Computed values

| Crystal | Space group | System | Functional | Remark | Surface formation energy [J m⁻²] |
|---|---|---|---|---|---|
| Bi₄Y₅Se | I4/m | (100) face, 14.5 Å film | PET-OMAD-S (machine-learned potential) | - | 0.75 |
| Al₄Cu₃ | R3m | (112̄0) face, 6.8 Å film | SCAN+rVV10 | doubtful: it includes the strain energy of another functional's geometry | 1.40 |
| Ti3Ni3GeSi2 | P-62m | (10-10) surface, 15.8 Å film | DFT (r2SCAN) | - | 2.79 |
| ZrGe₃ | Cmcm | (001) face, 7.6 Å film | DFT (LDA) | doubtful: it includes the strain energy of another functional's geometry | 1.21 |